Computed values

the rhombohedral LaY$_4$Se$_5$(11$\bar{2}$0) surface [No. 166] (8.1-Å-thick slab) was studied in HSEsol (remark: doubtful: it includes the strain energy of another functional's geometry), where its surface energy equals 1.01 J/m².
the orthorhombic CaLa$_2$Zn(001) surface [No. 71] (12.3-Å-thick slab) was studied in r2SCAN+D3(BJ), where its surface energy equals 1.14 J/m².
the orthorhombic ordered Mg$_{0.4}$Cd$_{0.6}$Te(100) surface [No. 44] (9.2-Å-thick slab) was studied in TM (remark: doubtful: it includes the strain energy of another functional's geometry), where its surface energy equals 0.33 J/m².
Within DFT-LDA, the Heusler VNi$_2$Ga(110) surface (8.1-Å-thick slab) (remark: doubtful: it includes the strain energy of another functional's geometry) is found to have a surface energy of 2.20 J/m².
the orthorhombic CrAs$_2$(010) surface [No. 36] (11.3-Å-thick slab) was studied in DFT (PBEsol), where its surface energy equals 1.11 J/m².
Within HSE06 hybrid DFT, the (110) surface of Fr2NaFeCl6 [Fm-3m] (7.3 Å film) is found to have a surface energy of 0.18 J/m².
the orthorhombic YSO(110) surface [No. 64] (10.2-Å-thick slab) was studied in r2SCAN meta-GGA, where its surface energy equals 1.16 J/m².
the rhombohedral Pt$_2$PdGe$_4$(11$\bar{2}$0) surface [No. 166] (6.0-Å-thick slab) was studied in MS-PBEl (remark: doubtful: it includes the strain energy of another functional's geometry), where its surface energy equals 0.96 J/m².
Within HSE06 hybrid DFT, the trigonal Ga$_3$N$_2$P(11$\bar{2}$0) surface [No. 156] (8.5-Å-thick slab) (remark: doubtful: it includes the strain energy of another functional's geometry) is found to have a surface energy of 0.62 J/m².
Within HISS, the (10-10) surface of Y2ZrZn3 [P-3m1] (4.2 Å film) (remark: doubtful: it includes the strain energy of another functional's geometry) is found to have a surface energy of 1.37 J/m².
the tetragonal Zr$_4$NiAg(101) surface [No. 124] (8.2-Å-thick slab) was studied in EAM (force field), where its surface energy equals 1.58 J/m².
Within HISS, the tetragonal CaLa$_4$Ag$_5$(110) surface [No. 123] (10.5-Å-thick slab) (remark: doubtful: it includes the strain energy of another functional's geometry) is found to have a surface energy of 0.76 J/m².
Within DFT (PBEsol), the (110) surface of Mg2PdBi [P4/mmm] (9.3 Å film) is found to have a surface energy of 0.76 J/m².
Within HSE06 hybrid DFT, the monoclinic Y$_6$Sb$_5$Se(010) surface [No. 12] (6.4-Å-thick slab) (remark: doubtful: it includes the strain energy of another functional's geometry) is found to have a surface energy of 1.22 J/m².
Within DFT (PBEsol), the (11-20) surface of Ti6GaC [R-3] (7.7 Å film) is found to have a surface energy of 2.17 J/m².
the hexagonal ordered Hf$_{0.5}$Zr$_{0.5}$Sb$_{0.5}$As$_{0.5}$(11$\bar{2}$0) surface [No. 187] (9.7-Å-thick slab) was studied in r2SCAN meta-GGA, where its surface energy equals 1.48 J/m².